Calculated properties

compound  case  functional  remark  result
perovskite SrTiO₃ with 6 Sr replaced by Ca and 6 Ti by Hf in a supercell of 8 formula units  one quasi-random cell, stress-free, space group P1, pseudocubic axes a ≤ b ≤ c, single domain at 0 K and fixed strain  LDA  the same calculation in r2SCAN+rVV10 missed its lab check; the perovskite cell's tilts and polarity may come from its cation order; the cell is polar, so this may be a frozen ferroelectric's response; omits the quantum motion that keeps real SrTiO3 non-polar  minimum eigenvalue of the total (electronic + ionic) dielectric tensor 27.1; intermediate principal component of the diagonalized static dielectric tensor 35.0; largest eigenvalue of the static dielectric tensor 55.5
amorphous indium-zinc oxide (2:1 In:Zn)  O atom (neighbours Zn at 1.97 Å (which has 4 O), Zn at 2.02 Å (5 O), In at 2.13 Å (6 O), In at 2.17 Å (6 O)), defect-free, quenched sample 5  r2SCAN  not checked against measurements; a learned potential made the glass  initial-state oxygen 1s core-electron binding energy minus its mean value in the film without defects 0.10 eV